## BaCu2Sn2 (C2/m)
PET-MAD-S 1.6 (machine-learned potential) results
arithmetic mean of the Voigt and Reuss shear moduli: 27.30 GPa
Hill Young's modulus EH: 67.42 GPa
Poisson's ratio (Voigt–Reuss–Hill average): 0.235
polycrystalline P-wave velocity: 3.410 km/s
isotropic aggregate VS: 2.008 km/s
θD from the mean sound velocity: 227.8 K